DFT results

crystal & space group & system & functional & remark & workfunction [eV] & experiment \\
\hline
Au2AgIn & I-4m2 & (100) surface, 10.2 Å film & r²SCAN+SOC & - & 4.47 & - \\
Mg$_3$TiRh$_4$ (10$\bar{1}$0) & R$\bar{3}$m & film 6.3 angstroms in thickness & DFT (PBEsol) & - & 4.15 & - \\
InGa$_2$P$_2$Sb (0 1 0) & Imm2 & film 6.2 angstroms in thickness & optB88-vdW & - & 4.71 & - \\
Ti4NbN4 & I4/m & (100) surface, 6.7 Å film & HSE03 & - & 2.78 & - \\
VSn2Se6 & R-3 & sheet, 2 layers & TM & not the ground state; doubtful & 5.69 & - \\
La$_2$Ni$_2$Ga (1 0 0) & P4/mbm & film 7.2 angstroms in thickness & DFT (LDA) & - & 2.78 & - \\
beta-Cr$_2$N (10$\bar{1}$0) & P$\bar{3}$1m & film 4.1 angstroms in thickness & DFT (LDA) & - & 4.08 & Cr2N (P-31m): work function 3.45 eV (film, 298 K, ion-plasma coating on steel, glow-discharge cleaned, contact potential difference) \\
Sc$_4$SiPS$_2$ & - & thin (100)-oriented layer, ca. 10 Å thick, outermost scandium exchanged for aluminum & hybrid DFT (HSE06) & - & 4.54 & - \\
La2PdAl6 & P-3m1 & (10-10) surface, 10.5 Å film & r²SCAN+SOC & - & 3.01 & - \\
Sr$_2$Cu (1 0 1) & I4/mcm & film 7.7 angstroms in thickness & DFT (r2SCAN) & - & 2.49 & - \\
CoTeS & P3m1 & 2D sheet, 1 monolayer & rMS-RPBEl & doubtful & 4.35 & - \\
Ti$_2$Co$_2$Cu (1 0 0) & P4/mbm & film 6.7 angstroms in thickness & hybrid DFT (HSE06) & - & 3.65 & - \\
Pd$_4$AuCu & - & thin (110)-oriented layer, ~12 Å thick & AM05 & doubtful & 5.13 & - \\
Y3PSe2 & P-3m1 & (10-10) surface, 13.8 Å film & DFT (r2SCAN) & - & 3.41 & - \\
CrAl$_3$ & - & thin (0001)-oriented layer, ~9 Å thick & PBEsol+SOC & - & 4.43 & - \\
NbNi$_3$ & - & thin (001)-oriented layer, ~14 Å thick & DFT (PBEsol) & - & 4.31 & - \\